Simulation summary

r2SCAN meta-GGA predicts that O$_{8}$SbSn$_{2}$Tl [Cmmm, #65] has an E$_{form}$ of -1.5 eV per atom.
r2SCAN meta-GGA gives Ba$_{2}$La$_{3}$N$_{6}$Np [C2/m, #12] a Np-site μ$_{spin}$ magnitude (incl. SOC) of 1.27 μB and a net μ$_{spin}$ (SOC) of 1.47 μB per formula unit.